DFT results

ordered Y₂Se₁.₅S₁.₅ in Pmc2₁ was studied in TM, where its effective mass of electrons equals 0.39 m₀. AlIn₃As₃Sb in R3m was studied in MACE-MPA-0 (machine-learned potential), where its lowest optical-branch frequency at the BZ center (negative for an imaginary mode) equals 32.67 cm⁻¹. GdKTe₂ in R3̄m was studied in PET-OMat-S (machine-learned potential), where its lowest optical-branch frequency at the BZ center (negative for an imaginary mode) equals 83.00 cm⁻¹. Mg₃BeS₄ in Cm was studied in DFT-PBEsol, where its K0 equals 64 GPa. CaPdBi2O6 in R3 was studied in DFT-PBEsol, where its Hill-averaged shear modulus GH equals 36.55 GPa, its E_Hill equals 98.10 GPa, its single-crystal elastic constant C11 equals 175.2 GPa, its single-crystal elastic constant C12 equals 118.0 GPa and its single-crystal elastic constant C13 equals 70.24 GPa. Hf₃Se₄Te₂ in C2/m ((100)-plane biaxial strain: -4.5%) was studied in rVV10 (remark: without LO-TO splitting), where its maximum zone-center phonon frequency (no LO-TO splitting) equals 209 cm⁻¹. Within DFT-HSE06, AlB3Sb3As in Pm is found to have a formation enthalpy of 0.27 eV per atom. Within DFT-PBEsol, La2Cu3Si in Pmm2 is found to have a ρ_calc of 6.724 g/cm³, a nearest-neighbor distance averaged over all atoms of 2.636 angstrom, a lattice parameter a of 4.048 angstrom, a unit-cell parameter b of 4.128 angstrom, a length of lattice vector c of 7.338 angstrom and a mean distance between the Cu site and its first-shell neighbors of 2.416 angstrom. Within HISS, ScYSbAsO₈ in I4̄m2 is found to have a calculated direct gap Eg,dir of 5.792 eV. Within DFT-PBEsol, Sc2GaAl3 in R-3m is found to have a K0 of 93 GPa. Ca6S5Se in C2/m (-3% uniaxial strain along [100]) was studied in DFT-PBEsol (remark: without LO-TO splitting), where its maximum zone-center phonon frequency (no LO-TO splitting) equals 279 cm⁻¹. magnesium indium selenide (MgIn₂Se₄) in I4̄2m ((110)-plane biaxial strain: -0.8%) was studied in DFT-HSE06, where its lattice parameter a equals 5.807 angstrom, its length of lattice vector c equals 11.85 angstrom, its ρ_calc equals 4.738 g/cm³, its nearest-neighbor distance averaged over all atoms equals 2.586 angstrom, its shortest center-to-vertex distance in the Mg coordination polyhedron equals 2.581 angstrom and its distance from magnesium to the furthest atom in its first coordination sphere equals 2.583 angstrom. Within DFT (LDA), GaIrRuV in F4̄3m (P = 3 GPa) is found to have a net spin moment of 0.20 Bohr magnetons per atom. Within PET-OMat-S (machine-learned potential), Fe₄ZrMg in F4̄3m is found to have a Hill-averaged shear modulus GH of 77.06 GPa, an E_Hill of 184.8 GPa, a single-crystal elastic constant C11 of 192.1 GPa, a single-crystal elastic constant C12 of 57.67 GPa, a single-crystal elastic constant C44 of 84.43 GPa and a Poisson's ratio (Hill) of 0.199. Within DFT-r2SCAN, CaAgCdSi2 in I-4m2 is found to have a volume per atom of 20.1 Å³ per atom. ordered Ba₀.₅Sr₀.₅ in Cmmm was studied in DFT-PBEsol, where its DOS within ~0.2 eV of EF equals 1.126 states/eV per atom, its avg. Fermi velocity vF equals 3.221 10⁵ m/s, its direction-averaged Drude plasma frequency equals 2.666 eV and its ⟨ρλ⟩ (orientational average) equals 27.40 10⁻¹⁶ Ω m².